Calculated properties

compound; case; theory; remark; reaction energy of the ligand's uptake [eV]
NiCl2(10-14) with one added NiCl2 unit; reaction Ni(C2H5)* + Cl* + C2H6(g) → Ni(C2H5)2* + HCl(g) at the added Ni atom (originally bonded to 4 Cl), 1.44 nm² cell; rev-vdW-DF2//r2SCAN+rVV10; not checked against measurements; 1.47
α-PdCl2(110); reaction Pd(CF3COO)* + Cl* + CF3COOH(g) → Pd(CF3COO)2* + HCl(g) at a top Pd atom (originally bonded to 4 Cl), 1.55 nm² cell; rev-vdW-DF2//r2SCAN+rVV10; not checked against measurements; 0.58
fluorinated (-111) facet of m-HfO2 carrying 18.3 F per square nanometre; "reaction Hf(NMe2)2* + F* + Ga(NMe2)3(g) → Hf(NMe2)3* + GaF(NMe2)2(g) at a top Hf atom (originally bonded to 6 F; already out on the surface, 6.3 Å from its lattice site), rebuilt surface structure, A_cell = 1.31 nm²"; HSE06-D3(BJ)//r2SCAN+rVV10; "not checked against measurements; includes a rearrangement of the surface; the last uptake includes an O atom's return to its site; the surface has many rebuilt forms, and lower ones may exist; the surface is metastable, as it has a lower form"; 0.48
six-coordinated surface site of GaF3(01-12); reaction Ga* + F* + SiBr4(g) → GaBr* + SiFBr3(g) at a top Ga atom (originally bonded to 6 F), 2.01 nm² surface cell; r2SCAN+rVV10; not checked against measurements; -0.87